First-principles data

crystal, symmetry, case, theory, remark, formation energy [eV]
Zr8C3N5, Cm, "neutral C vacancy (site 3 of 3), 48-atom cell, from the pure elements", HSE06, doubtful: it includes the strain energy of another functional's geometry, 1.52
AlZn4Au3Sr2, "P-4m2, No. 115", "neutral vacant strontium site, relative to the pure elements, supercell of 30 atoms", PBEsol, doubtful: it relaxed to a cell whose proportions differ from the given one's by over 8%, 3.08
Co3Ru3WTi, "P4mm, No. 99", "neutral titanium-on-cobalt antisite defect (next to 6 Co, 2 Ru, 2 Ti and 2 W), relative to the pure elements, supercell of 32 atoms", MACE-MPA-0 (machine-learned potential), -, 0.11
defect stannite Ga2ZnSe4, -, "neutral vacant gallium site, relative to the pure elements, supercell of 35 atoms", LDA, doubtful: it includes the strain energy of another functional's geometry, 4.30
InGa3TeSe3, P1, "neutral Se-on-Te antisite (site 1 of 2), 32-atom cell, from the pure elements", r²SCAN+D3(BJ)-ATM+SOC, doubtful: it includes the strain energy of another functional's geometry, -0.54
Ag2Co2Ru5Nb3, "Pm, No. 6", "neutral niobium-on-cobalt antisite defect (next to 1 Co, 4 Nb and 7 Ru), relative to the pure elements, supercell of 24 atoms", HSE06, doubtful: it includes the strain energy of another functional's geometry, 0.64
SnNiZr10Sb4, "C2, No. 5", "neutral nickel-on-zirconium antisite defect (6-fold site), relative to the pure elements, supercell of 32 atoms", r²SCAN-L, doubtful: it includes the strain energy of another functional's geometry, 1.25
Ga3Ag3Mg, "R-3, No. 148", "neutral vacant magnesium site, relative to the pure elements, supercell of 28 atoms", MACE-MPA-0 (machine-learned potential), -, 0.72
GaZnNi, "Pmmm, No. 47", "neutral zinc self-interstitial, relative to the pure elements, supercell of 36 atoms", SevenNet-0 (machine-learned potential), -, -0.14
MnSb2O6, "P-31m, No. 162", "neutral manganese self-interstitial, relative to the pure elements, supercell of 27 atoms", HSE06, doubtful: it includes the strain energy of another functional's geometry, 1.07
ordered CaSe0.8Te0.2, "I4/m, No. 87", "neutral vacant calcium site (next to 4 Se and 2 Te), relative to the pure elements, supercell of 30 atoms", r²SCAN+rVV10, -, 6.74
Sc3In3AlN7, R3m, "neutral Al-on-Sc antisite (site 3 of 3), 42-atom cell, from the pure elements", r²SCAN+SOC, -, 2.11
GaPtLa2, "P2_1/m, No. 11", "neutral nitrogen interstitial defect, relative to the pure elements, supercell of 32 atoms", SG4, doubtful: it includes the strain energy of another functional's geometry, -1.52
Rh2Ta, "P6_3/mmc, No. 194", "neutral vacant tantalum site, 36-atom supercell, Rh-rich conditions", HSE06, doubtful: it includes the strain energy of another functional's geometry, -1.22
Ga5Co, "I4/mcm, No. 140", "neutral vacant gallium site (9-fold site), 24-atom supercell, Co-rich conditions", r²SCAN+rVV10, -, 0.46
MoRuRhCo, Pm, "neutral Co-on-Mo antisite (site 1 of 2), 32-atom cell, from the pure elements", r²SCAN, "doubtful: the cells may be in different spin or electronic states, so their differences needn't come from the stated change", 0.35
In2PtRhBa, "P4/nmm, No. 129", "neutral vacant barium site, relative to the pure elements, supercell of 30 atoms", MACE-MPA-0 (machine-learned potential), -, 3.18
VPt6Pd, P4/mmm, "neutral V-on-Pd antisite, 32-atom cell, from the pure elements", r²SCAN, doubtful: it includes the strain energy of another functional's geometry, -1.74
Ni4HfP2, "P4_2/mnm, No. 136", "neutral vacant phosphorus site, relative to the pure elements, supercell of 28 atoms", PET-OMat-S (machine-learned potential), -, 3.08
ordered Sn0.6Si0.4, "Imma, No. 74", "neutral vacant silicon site (site 1 of 2), 30-atom supercell, Sn-rich conditions", r²SCAN, doubtful: a label or description may not fit the structure that was computed, 1.05
W2CaB6, "Immm, No. 71", "neutral vacant boron site (3-fold site), relative to the pure elements, supercell of 27 atoms", r²SCAN+rVV10, doubtful: it includes the strain energy of another functional's geometry, 2.75
Ni5FeB6, "Amm2, No. 38", "neutral vacant boron site (site 2 of 4), relative to the pure elements, supercell of 36 atoms", BEEF-vdW, doubtful: it includes the strain energy of another functional's geometry, 0.16
FeMg2O4, "I4_1/amd, No. 141", "neutral nitrogen interstitial defect, relative to the pure elements, supercell of 28 atoms", PBEsol, -, 2.12
Ni3Zn4, P63/m, "neutral Ni vacancy, 28-atom cell, Ni-rich", HSE06, doubtful: it includes the strain energy of another functional's geometry, 0.92
K2HSBr, "P2_1/m, No. 11", "neutral sulfur self-interstitial, relative to the pure elements, supercell of 40 atoms", LDA, doubtful: it includes the strain energy of another functional's geometry, 0.26
ZnBeTe2, "Cm, No. 8", "neutral vacant tellurium site (site 3 of 4), relative to the pure elements, supercell of 32 atoms", HSE06, doubtful: it includes the strain energy of another functional's geometry, 3.39
Cd3AsI3, Pm, "neutral He interstitial, 28-atom cell, from the pure elements", HSE06, doubtful: it includes the strain energy of another functional's geometry, 0.17
LaNi3Cu2, P6/mmm, "neutral Cu vacancy, 36-atom cell, from the pure elements", r²SCAN, -, 0.81
SnTiBa2O6, "Fm-3m, No. 225", "neutral tin self-interstitial, relative to the pure elements, supercell of 30 atoms", PBEsol, -, 8.72
ordered Mg0.5Cd0.5O, "Pmmn, No. 59", "neutral vacant oxygen site (next to 4 Cd and 2 Mg), relative to the pure elements, supercell of 32 atoms", r²SCAN, -, 3.98
HfCuInSe3, "Cmcm, No. 63", "neutral copper-on-hafnium antisite defect, relative to the pure elements, supercell of 36 atoms", r²SCAN, -, 4.92
Ni8PdFeMn2, "Amm2, No. 38", "neutral hydrogen interstitial defect, relative to the pure elements, supercell of 24 atoms", HSE06, doubtful: it includes the strain energy of another functional's geometry, 0.13